crystal; space group; case; theory; computed Eg [eV]; experiment
Pd5Al3; Pbam; -3% biaxial strain in the (010) plane; PBEsol; 0.0; -
ZrGeSi2O8; P2/m, monoclinic; +2% biaxial strain in the (100) plane; PBE0@PBE; 4.2; -
FeCo2Ni; R-3m; -; PBE; 0.0; -
B3 BeS; -; -; LDA; 2.9; band gap 5.5 eV